Simulation summary

RPA@r²SCAN predicts that NbZn2 (I4/mmm) has a formation energy of -0.11 eV per atom.
PET-OMat-S (machine-learned potential) gives Sn4S6SeTe (No. 160) a formation energy of -0.33 eV per atom.
PBEsol predicts that YPdLi4 (No. 216) has a formation energy of -0.07 eV per atom.
r2SCAN gives rhombohedral strontium uranate a formation energy of -3.45 eV per atom. In experiments on it, the formation enthalpy is -1989.6 kJ/mol (α, 298.15 K, solution calorimetry).
r²SCAN+D3(BJ) predicts that KAl2NbO6 (No. 12) (remark: doubtful: it includes the strain energy of another functional's geometry) has a formation energy of -2.84 eV per atom.
r²SCAN+SOC predicts that Hf2RuPd (Fm-3m) has a formation energy of -0.70 eV per atom.
PBEsol gives NaAuCdSiS2Se2 (No. 1) a formation energy of -0.54 eV per atom.
r²SCAN+SOC gives SrCuIn (No. 12) a formation energy of -0.31 eV per atom.
PBEsol gives In2Au4SbBi (Fmmm) a formation energy of -0.07 eV per atom.
LDA predicts that Pb4Br4ICl3 (No. 8) (remark: doubtful: it includes the strain energy of another functional's geometry) has a formation energy of -1.24 eV per atom.
PET-MAD-S 1.6 (machine-learned potential) predicts that NbMo2Pt (No. 40) has a formation energy of -0.25 eV per atom.
r2SCAN predicts that Ti3TaAl2C2 (No. 156) has a formation energy of -0.80 eV per atom.